Computed values

| Crystal | Space group | Case | Functional | Remark | Result |
|---|---|---|---|---|---|
| a free-standing (100) film of 6 cation layers cut from cubic (fluorite, Fm-3m) CeO2 | - | with 4 H2O taken up on each face per 29 Å² cell | HSE06 on r²SCAN+rVV10 geometries | not checked against measurements | energy relative to the bulk cubic (fluorite, Fm-3m) phase and free H2O at 0 K -164.8 meV per cation |
| amorphous Ta2O5 surface with an OH density of 4.7 nm⁻² | - | reaction O-H* + HfCl4 → O-HfCl3* + HCl at a full inhibitor layer of butanethiol (bound by BuSH + OH* → C4H9S* + H2O; 3.1 per nm²), slab cell with a surface area of 1.27 nm² | r²SCAN+rVV10 | an unconfirmed saddle; one patch of a glass that a learned potential made; the slab has a lower form | H–Cl distance of the forming or breaking bond in the activated complex 1.40 Å; Hf–O distance of the forming or breaking bond in the activated complex 2.09 Å; O–H distance of the forming or breaking bond in the activated complex 1.46 Å; Hf–Cl distance of the forming or breaking bond in the activated complex 2.77 Å |
| aluminum on Ir sites in the IrAl(110) / Ta-terminated WC-type TaN(0001) coincidence interface | - | most stable site, 1.14 nm² per antisite atom, 9:16 coincidence of surface unit cells, 5.9° in-plane rotation, strain in TaN of -0.4% and -4.2% | r²SCAN | an idealized interface, with no sites tried inside the TaN | shortest Al-Al bond length at the antisite atom 2.58 Å; minimum Al-Ta distance from the antisite atom 2.68 Å; minimum Al-Ir distance from the antisite atom 2.92 Å; site volume of the Al antisite atom by Voronoi analysis 14.9 Å3 |
| Cu2O(100) with a bridging OH density of 5.6 nm⁻², as a model of the native oxide on Cu | - | HfCl4 adsorbed on a full inhibitor layer of bis(dimethylamino)dimethylsilane (bound by SiMe2(NMe2)2 + H* → SiC4H12N* + C2H7N; 1.4 per nm²), less one molecule per cell,, slab cell with a surface area of 1.43 nm² | r²SCAN+rVV10 | - | nearest-neighbor distance from the molecule's Hf to surface O 2.29 Å; Bader net charge of the adsorbate -0.12 e |
| zinc-blende BP | F-43m, No. 216 | arsenic dopant on a boron site, q = +2, n_def = 1 × 10²⁰ cm⁻³, no scattering by free carriers | r²SCAN + T-matrix and Boltzmann transport | this method missed its lab check on dopants that give free carriers | relative lowering of the 300 K lattice thermal conductivity 65 %; defect-induced thermal resistivity at room temperature 3.9 m K/kW |
| initially bare monoclinic ZrO2(-111), after adsorbing 10.5 HBr per nm² | - | removal of one surface atom as H2O(g), 1.33 nm² cell | r²SCAN+rVV10 | not checked against measurements; a rebuilt layer, which a real surface needn't reach; an upper bound | energy cost of removal at the easiest site found, with any ligands abstracted from the surface 0.81 eV |
| aqueous cleavage of the Si-Si bond of SiH2(OH)-SiH2PH2 (a cluster model of phosphorus-doped silicon) by water | - | direct pathway with no adduct intermediate, in pure water, 3 extra water molecules treated explicitly | PBE0-D3(BJ)/SMD//B3LYP-D4 | this method missed its lab check; the change with temperature is unreliable | lg(k/s⁻¹) per bond from Eyring theory in pure H2O at 80 °C -3.6; lg(k/s⁻¹) per bond from Eyring theory in pure H2O at 160 °C -2.1 |
| gaseous Si(NH3)⁺ | - | doublet, cation of: amminesilicon | ωB97X-D3(BJ) | - | Hirshfeld charge of the silicon atom 0.51 e; Hirshfeld ligand charge q(NH₃) 0.49 e; Hirshfeld spin population on the Si atom 0.93; Hirshfeld spin on the ammonia ligand 0.07 |
| Cu | Fm-3m, No. 225 | W-Cl pair (W on Cu's site and Cl on Cu's site), 108-site supercell, 3.96 Å apart, on lattice sites 3.57 Å apart, sharing no host neighbours | r²SCAN | - | relaxation volume difference ΔΩ_rel (pair minus sum of isolated defects) 0.7 Å3; maximum host-atom displacement 0.12 Å; QTAIM atomic charge q(W) 0.54 e; shortest W-Cu interatomic distance 2.56 Å; off-centre shift of tungsten relative to its lattice site 0.03 Å; QTAIM atomic charge q(Cl) -0.60 e |
| reaction MoH(Cp)* → MoH* + (Cp)* on Mo(111) | - | - | harmonic transition-state theory on RPBE//rev-vdW-DF2 | - | log10 of the forward rate constant in s⁻¹ at 200 °C -1.0; log10 of the forward rate constant in s⁻¹ at 300 °C 1.4; log10 of the forward rate constant in s⁻¹ at 400 °C 3.0; log10 k_b (s⁻¹ per site, unit coverages) at 300 °C 5.0 |
| the gas-phase dissociation SiBrI2 → SiI2 + Br | - | - | ωB97M-V//ωB97X-D3(BJ) | not checked against measurements | dissociation energy at 0 K 2.12 eV |
| amorphous SiO2 with 4.1 OH per nm² | - | C atom (in a molecule with no bond to the surface; bonded to 2 F and C; one of 2 alike) of intact adsorbed hexafluorobutadiene, coverage 0.69 per nm² | PBEsol ΔSCF on r²SCAN+rVV10 geometries | not checked against measurements; one small patch, and a learned potential made the glass; the surface is metastable, as it has a lower form | C 1s binding energy shift relative to C bonded to 2 F and C in gas-phase C4F6 -0.70 eV |
| gas-phase dissociative ionization e⁻ + tBu-dad → (CH3)3CNCHCNC(CH3)3⁺ + H + 2 e⁻ | - | parent molecule: 1,4-di-tert-butyl-1,4-diazabutadiene | B2GP-PLYP-D3(BJ)//ωB97X-D3(BJ) | this method's mean absolute error is over its lab check's limit | thermochemical threshold E_th(0 K) 9.43 eV |
| amorphous In-Ga-Zn oxide (In:Ga:Zn = 1:1:4) | - | O atom (bonded to 1 In and 2 Ga; 2.61 Å from the defect) at interstitial H (charge -1; as H on metal; nearest metals Ga at 1.5 Å, In at 2.3 Å, Zn at 2.5 Å, Zn at 2.5 Å and Zn at 3.1 Å) | r²SCAN | such values missed their lab check; a learned potential made the glass; usually not the lowest form at this charge; includes a lasting rearrangement of the glass | ¹⁷O quadrupole coupling constant (C_Q) 5.02 MHz; quadrupole asymmetry parameter η 0.49 |
| hydroxylated rutile SnO2(110) with 4.7 terminal OH and 4.7 bridging OH per nm² | - | reaction O-H* + SnCl4 → O-SnCl3* + HCl (first ligand exchange), lateral cell area of 1.29 nm² | HSE06-D3(BJ)//r²SCAN+rVV10 | r2SCAN+rVV10 missed its lab check on barriers; a higher saddle may lie on the way; no saddle was found; sensitive to the slab's thickness | activation energy from the adsorbed state 1.19 eV; overall energy barrier including desorption (largest rise from any state to a later one) 1.19 eV |
| Ge3Lu3Ru2 | Cmcm, No. 63 | relaxed using the r2SCAN functional, a the shortest axis and c the longest | r²SCAN | - | Fermi velocity averaged over the Fermi surface 3.61 ×10⁵ m/s |
| orthorhombic Hf0.5Zr0.5O2(100)/amorphous Al2O3 stack | - | Al atom (bonded to 4 O at 1.76 to 1.83 Å; 3.3 Å from the defect's centre; 3.8 Å into the amorphous Al2O3 from the interface) at interstitial H (charge +1; 1.5 Å into the amorphous Al2O3 from the interface) in a stack | HSE06 ΔSCF | atoms' shifts narrowly missed their lab check; one small model of the interface; the alloy is an ordered stand-in; the frozen core made Al's shifts 12% off in test molecules | ΔBE (Al 2p, same atom, with defect minus without) 0.22 eV |
| Hf0.5Zr0.5O2:Er (6.25 cat%) in the monoclinic P21/c phase with compensating V_O on 1.56% of sites | - | on a (111) polar-phase template at +2% epitaxial strain, in its own energetically favored orientation, one Hf15Zr15Er2O63 quasirandom configuration | LDA | not checked against measurements | shortest pseudocubic lattice parameter 4.930 Å; middle pseudocubic lattice parameter 5.077 Å; longest edge of the pseudocubic cell 5.286 Å |
| one chromium atom on an unsupported 1T-phase HfS2 monolayer with one sulfur vacancy on the upper side | - | TS for passing through the sheet | r²SCAN+rVV10 | - | height above the mid-plane of the sheet 0.10 Å; electrons lost by Cr according to Bader charge analysis 0.42 e; nearest-neighbour Cr–S distance 2.46 Å; nearest-neighbour Cr–Hf distance 2.62 Å; E_def of the sheet 0.66 eV |
| Ru | P6_3/mmc, No. 194 | interstitial B at the prismatic ⟨a⟩ edge dislocation, b = 1/3⟨11-20⟩, ξ ∥ [0001], gliding on (1-100), periodic images of the defect 8.5 Å apart along the line | r²SCAN on PBEsol geometries | this method missed its lab check in other metals | binding energy to the dislocation (positive = attractive) 2.10 eV |
| a-TiO2 | - | reaction Ti-O + H2 → Ti-H + H-O of one molecule with one Ti-O bond, for cleavage of one 1.87 Å bond selected for a low transition-state energy, where the attacked Ti has 5 O neighbors and the departing O has 3 Ti neighbors, with angles of 101° and 124° to the bond at that O | r²SCAN+rVV10 | this method missed its lab check on reaction energies; a learned potential made the glass; other bonds change too; the search is unsure in glasses with a metal; reducing the cations instead may be far more favourable; the attacked bond doesn't fully break | free energy change of the reaction at 25 °C with every gaseous species at 1 bar 1.30 eV; free energy change of the reaction at 400 °C with every gaseous species at 1 bar 1.81 eV; free energy change of the reaction at 900 °C with every gaseous species at 1 bar 2.49 eV |
| a-InGaZnO4 cooled at a rate of 270 × 10¹² K/s | - | O atom (bonded to 1 In, 1 Ga and 1 Zn at 1.85 to 2.15 Å), quenched structure 5, no defects | r²SCAN with semicore states | such values missed their lab check; a learned potential made the glass | ¹⁷O quadrupole coupling constant (C_Q) 4.51 MHz |
| gas-phase ion-pair dissociation e⁻ + CBrI2 → CBrI⁺ + I⁻ + e⁻ | - | - | CCSD(T)//ωB97X-D3(BJ) | not checked against measurements | thermochemical threshold E_th(0 K) 7.26 eV |
| P-doped 2H-WSe2 (P63/mmc) with 1.56% of Se sites substituted (5.0×10²⁰ cm⁻³) | - | bulk layered structure, periodically repeated neutral impurities, r2SCAN+rVV10 lattice of the pure host, spin-orbit coupling not included | TASK on r²SCAN+rVV10 geometries | the same calculation in HSE06 missed its lab check; the sampled k-points may miss some valleys | hole conductivity effective mass 0.915 m₀; unscreened plasma frequency 0.871 eV |
| the reaction Ta(HCl)(NH)Cl3* → Ta(NH)Cl3* + HCl* on N-terminated ε-TaN(10-11) | - | - | harmonic transition-state theory on optB88-vdW//rev-vdW-DF2 | the same calculation in rev-vdW-DF2 missed its lab check on barriers; a reactant or product has no intact minimum | log10 of the forward rate constant in s⁻¹ at 200 °C 12.5; log10 of the forward rate constant in s⁻¹ at 300 °C 12.6; log10 of the forward rate constant in s⁻¹ at 400 °C 12.7 |
| gas-phase dissociative electron attachment e⁻ + nBuOH → nBu + OH⁻ | - | parent molecule: 1-butanol | PBE0-D3(BJ)//ωB97X-D3(BJ) | not checked against measurements | thermochemical threshold E_th(0 K) 2.27 eV |
| amorphous InGaZnO_x (In/Ga/Zn molar ratio 1/1/2) | - | O atom (bonded to 1 In and 3 Zn; 3.13 Å from the defect) at an O vacancy holding one H (charge +1; as H on metal; the missing O was bonded to 1 In, 1 Ga and 2 Zn; nearest metals Zn at 1.9 Å, Zn at 1.9 Å, In at 2.3 Å, Ga at 2.9 Å and Ga at 3.6 Å) | r²SCAN | not checked against measurements; a learned potential made the glass; without the cell's charged background, about 0.2 eV higher per unit of positive charge; with the core hole its sign may differ | initial-state chemical shift of the O 1s binding energy from its mean in the defect-free film 0.38 eV; initial-state chemical shift of the O 1s XPS binding energy from the same atom's defect-free value 0.00 eV |
| reactant adduct in the vapor-phase ligand-exchange step AlCl3 + Al(C2H5)3 → Al(C2H5)Cl2 + Al(C2H5)2Cl | - | 2S+1 = 1 | r²SCAN-D4//ωB97X-D3(BJ) | not checked against measurements | relative enthalpy ΔH at 298 K (isolated reactants taken as zero) -55.9 kJ/mol |
| P21/c Hf0.5Zr0.5O2 with 6.25% of the cations replaced by Ge | - | on a (111) polar-phase template at +3% epitaxial strain, in its own energetically favored orientation, one Hf15Zr15Ge2O64 quasirandom configuration | PBEsol | not checked against measurements | calculated bandgap (counting any defect levels) 3.44 eV |
| HCl_ads → Cl_ads + H_ads on NiSi2(111), Si-terminated | - | - | RPBE//rev-vdW-DF2 | - | reaction barrier measured from the adsorbed reactant 0.42 eV; transition-state energy referenced to the vapour-phase reactant 0.43 eV |
| wurtzite GaN with 2.08% of the anions replaced by As | - | fully relaxed Ga48N47As supercell | r²SCAN+rVV10 | - | ρ 6.145 g/cc; effective polar phonon frequency (⊥ c) 549 1/cm; effective polar phonon frequency parallel to c 526 1/cm |
| wurtzite GaN with Ca on 33.3% of the cation sites and Ta on 16.7% of the cation sites | - | stress-free, one quasi-random Ga24Ca16Ta8N48 cell, single domain | r²SCAN | the same calculation in r2SCAN+rVV10 missed its lab check; uncertain, as one strain is very soft; functionals disagree widely | d33 14.8 pm/V |